bixbyite In<sub>2</sub>O<sub>3</sub>, Zn–Ti complex (Zn<sub>In</sub>–Ti<sub>In</sub>), charge +1, spin 1/2, on the In site with 6 O at a mean 2.19 Å and the In site with 6 O at a mean 2.19 Å, about C1 symmetry, nucleus: In with 6 O at 2.15 to 2.26 Å, 2.26 Å from the atom with the most spin by DD-PBE0 on HSE06 geometries (remark: a lower, rearranged state exists; the isotropic part lacks core polarization) => A<sub>iso</sub>(¹¹⁵In) -57.8 MHz, anisotropic ¹¹⁵In hyperfine interaction constant b (A∥ = a + 2b) -1.87 MHz